Calculated properties

Compound	Case	Theory	Closest Cl-Ti approach [Å]	Closest Cl-Si approach [Å]	Bader charge of the Cl solute [e]	Expansion normal to the boundary relative to the clean boundary [Å]
Cl substituting for Ti at the (131) twin boundary in C54 TiSi2	1.37 solute atoms nm⁻², cell setting with a shortest and c longest	r2SCAN meta-GGA	2.37	2.67	-0.78	0.20